Calculated properties

the aqueous equilibrium C3H4N2 ⇌ C3H3N2⁻ + H⁺, ligand, in any protonation state: pyrazole by DLPNO-CCSD(T)/CBS//B3LYP-D4 plus ωB97M-V/SMD solvation with no outer waters and a literature proton hydration energy (remark: the same calculation in ωB97M-V/SMD missed its lab check; the method's mean absolute error on like measurements is 3.2 log units) → pKa at 25 °C 19.5
polar orthorhombic Hf0.5Zr0.5O2 (space group 29) with a cation-site Ti fraction of 6.25%, (001) film, -3% biaxial strain, Hf15Zr15Ti2O64 SQS cell, homogeneous polarization switching via the tetragonal phase by DFT (PBEsol) (remark: the same calculation in r2SCAN+rVV10 missed its lab check; real films switch at far lower fields) → intrinsic coercive field from the path's steepest slope (forward) 16.5 MV/cm, intrinsic coercive field from the path's steepest slope (backward) 16.4 MV/cm
an O vacancy near the interface of amorphous HfO2 on amorphous InGaZnO4, 5.7 Å into the amorphous HfO2 from interface 1, total charge +2, reaction: H in the O vacancy + H on a nearby anion → the vacancy + H2 by HSE06 hybrid DFT (remark: one path at one site in one model; the products have a lower arrangement; not checked against measurements) → reverse barrier 0.26 eV
clean Cu(111), N atom (bonded to O, and to 3 Cu of the surface) of intact adsorbed NO, coverage 1.14 × 10¹⁴ cm⁻² by r2SCAN ΔSCF on r2SCAN+rVV10 geometries → core-level N 1s binding energy (from the Fermi level, calibrated to one measured line) 399.27 eV
layered hexagonal (held flat) AlN with La on 16.7% of the cation sites, with the dopants filling adjacent basal planes in turn, stress-free, Al40La8N48 cell by DFT-LDA (remark: not checked against measurements) → lattice constant a 3.452 Å, lattice constant c 4.440 Å
free-standing (100) slab of polar orthorhombic (Pca21) ZrO2 with 6 cation layers, c as the polar axis, biaxial strain of -1.5%, no adsorbates by r2SCAN+rVV10 (remark: not checked against measurements; the k-mesh can miss a band edge) → ionisation energy (mean of both faces) 7.72 eV, electron affinity (mean of both faces) 3.59 eV, calculated band gap (counting any surface states) 4.13 eV
gas-phase ion-pair formation e⁻ + ZrPhCl3 → ZrCl3⁻ + Ph⁺ + e⁻ by r2SCAN-D4//ωB97X-D3(BJ) (remark: not checked against measurements; a ground state's spin is unsure) → thermochemical threshold energy at 0 K 10.21 eV
gaseous SiMe3(O2CH)⁻, doublet, anion of: (formato)trimethylsilane by ωB97X-D3(BJ) (remark: the ion is at best metastable) → zero-point energy 3.610 eV